Computed values

Ti3Ir2Ge3 [P-62m] / DFT-r2SCAN / reflectance (λ = 450 nm): 54 % / reflectance (λ = 550 nm): 56 % / reflectance (λ = 633 nm): 52 % / reflectance (λ = 650 nm): 52 %
Hf4NbRh3 [Pmmm] / DFT-r2SCAN / reflectance (λ = 450 nm): 50 % / reflectance (λ = 550 nm): 56 % / reflectance (λ = 633 nm): 60 % / reflectance (λ = 650 nm): 61 %
Ca2In3Si2 [C2/m] / DFT-r2SCAN / reflectance (λ = 450 nm): 61 % / reflectance (λ = 550 nm): 61 % / reflectance (λ = 633 nm): 61 % / reflectance (λ = 650 nm): 61 %
NbBS [R-3m] / r²SCAN+rVV10 / reflectance (λ = 450 nm): 41 % / reflectance (λ = 550 nm): 42 % / reflectance (λ = 633 nm): 40 % / reflectance (λ = 650 nm): 38 %